At the PBEsol level, a neutral ruthenium vacancy (V(Ru)) in B2 TiRu (32-atom simulation cell, Ti-rich chemical potentials) shows an E_f of 1.3 eV.
At the PBEsol level, Al3GaSe4 (I-42m) shows a near-Fermi-level density of states (DOS, window half-width ≈ 0.4 eV) of 0.093 states/eV per atom.
At the PBE level, TlAlPAs (010) (Pm) (18.7-Å-thick slab) shows an average distance from each atom to its closest neighbor of 2.467 Å, a slab thickness between the outermost nuclei of 17.20 Å and a minimum interatomic distance of 2.337 Å.
At the LDA level, GaAlTe2 (P3m1) shows a reciprocal of the direction-averaged inverse hole effective mass of 0.223 mₑ.
At the LDA level, Hf2SSe3 (Pm) shows a reciprocal of the direction-averaged inverse hole effective mass of 0.254 mₑ.
At the PBEsol level, Si7C (P-43m) shows a polycrystalline longitudinal elastic wave velocity vl of 8.992 km s⁻¹, a transverse acoustic velocity vT in polycrystalline form of 5.268 km s⁻¹ and an elastic-constant Debye temperature TD of 673.1 K.
At the PBE level, a neutral nickel vacancy (V(Ni)) in δ-Al3Ni2 (30 atoms/cell) shows a near-Fermi-level density of states (DOS, window half-width ≈ 0.4 eV) of 0.322 states/eV per atom.
At the PET-OMat-S (machine-learned potential) level, In4GaSb2As3 (Cm) shows a polycrystalline longitudinal elastic wave velocity vl of 3.779 km s⁻¹, a transverse acoustic velocity vT in polycrystalline form of 2.107 km s⁻¹ and an elastic-constant Debye temperature TD of 222.4 K.
According to r²SCAN+D3(BJ), In2GaAs3 (11-20) (P3m1) (8.6-Å-thick slab) has an electron affinity (EA) of 4.0 eV.
According to EAM (force field), TiCuAl4 (P4/nmm) (remark: doubtful: it relaxed to a cell whose proportions differ from the given one's by over 8%) has a stiffness matrix element C11 of 59.74 GPa, a stiffness matrix element C12 of 116.0 GPa, a stiffness matrix element C13 of 75.45 GPa, a stiffness matrix element C33 of 89.51 GPa and a stiffness matrix element C44 of 3.94 GPa.
At the HSE06@PBE level, HfZrO4 (001) (P21) (10.6-Å-thick slab) shows an ionization energy of 5.5 eV.
At the MACE-MPA-0 (machine-learned potential) level, W4FeCoB4 (C2/m) shows a transverse acoustic velocity vT in polycrystalline form of 3.782 km s⁻¹ and an elastic-constant Debye temperature TD of 574.3 K.
According to LAK, the (10-10) surface of wurtzite AlN (P63mc) (10.8 Å film) has a computed lowest direct band-gap energy E_dir of 3.256 eV. In experiments on bulk AlN (P63mc), the band gap is 6.0 eV (direct).
At the LAK level, gold on the silver site (Au(Ag)) (3-fold site) in Ag5Pb2O6 (P-31m) (substituted fraction x = 1/10) shows a near-Fermi-level density of states (DOS, window half-width ≈ 0.4 eV) of 0.103 states/eV per atom.
At the PBEsol level, CoB (001) (Pnma) (5.8-Å-thick slab) shows a vacuum work function of 5.2 eV.
According to r²SCAN, SrInSn (P63/mmc) has a lattice constant a of 4.813 Å and a lattice constant c of 18.94 Å.